[r2SCAN] Sc5In (Cmmm), (010) surface (remark: on the Sc side of (010), with the saddle 0.27 eV below the gas): r2SCAN NH3(g) dissociative chemisorption barrier = 0.00 eV
[r2SCAN] Sr2Ta5O9 (P4/mmm, no. 123), (001) face (remark: on the Sr side of (001), next to Ta): r2SCAN dissociative adsorption energy of H2 (adjacent fragments) = -2.43 eV